At the LDA level, a monolayer of In2Se3 based on the α-In2Se3 structure (in a form with sixfold metals and the middle anion moved towards a lower metal, on its own relaxed lattice) (remark: not checked against measurements) shows an energy relative to the polar phase of -41.00 meV per 5-atom cell.